First-principles data

formula, symmetry, system, functional, remark, result
La₄NiPt₃, Pmm2, -, r2SCAN+rVV10, -, density of states within about 0.4 eV of the Fermi level 0.721 states/eV per atom
thallium monotelluride, C2/c, "Pb_Tl, sublattice concentration 1/16", DFT (LDA), doubtful, density of states within about 0.4 eV of the Fermi level 0.232 states/eV per atom
δ-AuSn, P63/mmc, "Ni substituting for Au, 1 in 16", DFT-HSE06, doubtful, density of states within about 0.4 eV of the Fermi level 0.261 states/eV per atom
HfMo₆Ti₇, Pm, -, HISS, -, density of states within about 0.4 eV of the Fermi level 0.876 states/eV per atom
AlBaCuSi₂, I4̄m2, "Sn_Si, sublattice concentration 1/10", r2SCAN+SOC, -, density of states within about 0.4 eV of the Fermi level 0.235 states/eV per atom
GeIr₃Si₂Ti₃, P6̄, -, MS-PBEl, -, density of states within about 0.4 eV of the Fermi level 0.626 states/eV per atom
MoS₈TaW₂, P1, "neutral S_W (site 1 of 2), 24-site supercell", optB88-vdW, -, density of states within about 0.4 eV of the Fermi level 0.181 states/eV per atom
Ti5Co2, P-1, "Sc substituting for Ti (12-fold site), 1 in 20", DFT-r2SCAN, -, density of states within about 0.4 eV of the Fermi level 0.918 states/eV per atom
rutile-type ruthenia, -, -, SOGGA, -, density of states within about 0.4 eV of the Fermi level 0.677 states/eV per atom
GePdTe, P2₁3, "neutral Ge_Pd, 24-site supercell", DFT-r2SCAN, -, density of states within about 0.4 eV of the Fermi level 0.327 states/eV per atom
HfZrPd2Cu2Al2, P-4m2, "Si substituting for Al (site 1 of 2), 1 in 8", DFT-HSE06, -, density of states within about 0.4 eV of the Fermi level 0.245 states/eV per atom
C15 Co₂Ti, Fd3̄m, "Ga_Ti, sublattice concentration 1/8", DFT-r2SCAN, -, density of states within about 0.4 eV of the Fermi level 1.327 states/eV per atom
CCr₂N₃W₂, P6̄m2, "neutral V_C, 32-site supercell", DFT-HSE06, -, density of states within about 0.4 eV of the Fermi level 0.376 states/eV per atom
TaCuGe, Pnma, "neutral Ta-on-Cu antisite, 24-atom cell", DFT-HSE06, -, density of states within about 0.4 eV of the Fermi level 0.279 states/eV per atom
Ag2Cu3Al8, Cmmm, -, DFT-HSE06, -, density of states within about 0.4 eV of the Fermi level 0.205 states/eV per atom
fluorite-type cobalt disilicide, -, "Ir_Co, sublattice concentration 1/8", DFT-r2SCAN, -, density of states within about 0.4 eV of the Fermi level 0.333 states/eV per atom
HfN₆Zr₅, P6̄m2, "Pb_Zr (site 1 of 3), sublattice concentration 1/20", DFT-PBEsol, -, density of states within about 0.4 eV of the Fermi level 0.268 states/eV per atom
Zr3TiMo2N6, P-1, -, LAK, -, density of states within about 0.4 eV of the Fermi level 0.385 states/eV per atom
GeIn₄S₃, I4/mmm, "neutral V_In (next to 2 Ge and 4 S), 32-site supercell", DFT (LDA), -, density of states within about 0.4 eV of the Fermi level 0.252 states/eV per atom
Al₃Ga₃N₄P₂, P3m1, "neutral V_N (site 3 of 4), 36-site supercell", DFT-PBEsol, -, density of states within about 0.4 eV of the Fermi level 0.129 states/eV per atom
Co₂RhSc₄Zn, R3̄m, -, DFT (LDA), -, density of states within about 0.4 eV of the Fermi level 0.637 states/eV per atom; largest spin moment on one atom 0.000 μB
B₃V, C2/m, "neutral v_B (3-fold site), 24-site supercell", rMS-RPBEl, -, density of states within about 0.4 eV of the Fermi level 0.269 states/eV per atom
Ti6V2CN3, Cm, "P substituting for N (site 2 of 3), 16.7% P", DFT-r2SCAN, -, density of states within about 0.4 eV of the Fermi level 0.633 states/eV per atom
AlCu₂Ti, Fm3̄m, "Mg_Al, sublattice concentration 1/8", DFT-r2SCAN, -, density of states within about 0.4 eV of the Fermi level 0.396 states/eV per atom